Computed values

r2SCAN+rVV10 predicts that a surface Mo atom (bonded to 10 Mo, and to C of the adsorbate; level with the adsorbate-free surface's top heavy atom) beside intact adsorbed benzaldehyde on bare Mo(110) (coverage 0.89 per nm²) has a minimum bond distance r_min(Mo–Mo) of 2.66 Å, a longest Mo-Mo bond distance of 3.16 Å and a surface–adsorbate Mo–C bond length of 2.54 Å.